crystal, symmetry, system, method, remark, result
O interstitial in low-density amorphous InGaZnO4 (5.53 g/cm³), -, "at a site where it rests at charge 0 as a peroxide ion, with O bonded to Zn at 2.06 Å, Ga at 2.28 Å, In at 2.38 Å, and O bonded to Zn at 2.01 Å, In at 2.19 Å", DD-PBE0, "a learned potential made the glass; not checked against measurements, and a related check on crystals missed; a single hole may be bound too weakly; one site in one model", acceptor level (−/0) below E_c 1.36 eV; double acceptor level (2−/−) below E_c 1.33 eV; acceptor level (−/0) above E_v 2.42 eV; double acceptor level (2−/−) above E_v 2.44 eV
N on O's site in amorphous Ga-Zn oxide (Ga:Zn = 1:5), -, "at an O site originally bonded to Zn at 1.85 Å, Zn at 1.94 Å, Zn at 2.02 Å, Zn at 2.44 Å", HISS, "a learned potential made the glass; not checked against measurements, and a related check on crystals missed; a single hole may be bound too weakly; one site in one model; includes a lasting rearrangement of the glass", donor level (0/+) below E_c 1.06 eV; donor level (0/+) above E_v 2.38 eV
F dopant at the O site of amorphous Ga-Zn-O with cation ratio Ga:Zn = 1:2, -, "at an O site originally bonded to Ga at 1.86 Å, Ga at 1.88 Å, Zn at 1.96 Å", DD-PBE0, a learned potential made the glass; not checked against measurements; one site in one model; one of its charges may have a lower form, transition level (−/+) below E_c 0.06 eV
hydrogen interstitial (H_i) in amorphous In-Nb oxide with In:Nb = 5:1, -, mean over sites, HSE06 (relaxed in HSE06), "a learned potential made the glass; not checked against measurements; the RPA puts such levels lower in energy; single trapped electrons weren't searched, and may be lower in hybrids; some of its traps are shallow in r2SCAN, and may ionise in a larger cell", transition level (−/+) below E_c -0.45 eV; E_C − ε(+1/-1) after any downhill hop in each charge state -0.41 eV
interstitial O in amorphous In-Zn oxide (In:Zn = 1:1), -, "at a site where it rests at charge 0 as a peroxide ion, with O bonded to Zn at 1.99 Å, In at 2.13 Å, Zn at 2.46 Å, and O bonded to Zn at 1.94 Å, In at 2.42 Å", DFT-r2SCAN, "a learned potential made the glass; not checked against measurements, and a related check on crystals missed; a single hole may be bound too weakly; one site in one model; a lower form of another sort isn't counted", acceptor level (−/0) below E_c 0.42 eV; acceptor level (−/0) above E_v 0.37 eV
F dopant at the O site of amorphous Ga-Zn-O with cation ratio Ga:Zn = 1:1, -, "at an O site originally bonded to Ga at 1.84 Å, Ga at 1.89 Å, Zn at 1.91 Å", DFT-r2SCAN, a learned potential made the glass; not checked against measurements; one site in one model; one of its charges may have a lower form; includes a lasting rearrangement of the glass, transition level (−/+) below E_c -0.37 eV
alpha-SnO, #129, substitutional Nb on the Sn site, DFT-HSE06, an unsure finite-size correction; less sure for a partly filled d or f shell; a charge may not be stable; this method missed its lab check, double donor level (+/2+) below E_c 0.11 eV
O-vacancy defect in a-In-Ga-Zn-O of metal composition In:Ga:Zn = 1:3:6 (atomic), -, mean over sites, HISS, "a learned potential made the glass; not checked against measurements; some of its traps are shallow in r2SCAN, and may ionise in a larger cell", transition level (0/2+) below E_c 0.35 eV; E_C − ε(+2/0) after any downhill hop in each charge state 0.27 eV